First-principles data

Calculations on ordered Cs0.5K0.5GaS2 (I422) with optB88-vdW (remark: doubtful: it includes the strain energy of another functional's geometry) yield an energy of mixing from KGaS2 and CsGaS2 in the I4/mcm structure of 11.48 meV/atom.